crystal	case	functional	frequency of the lowest Γ-point optical mode (negative values denote imaginary frequencies) [cm⁻¹]
stannite-type Cu$_{2}$ZnSnSe$_{4}$	+2% biaxial strain in the (110) plane, other dimensions held	GGA-PBEsol	60.76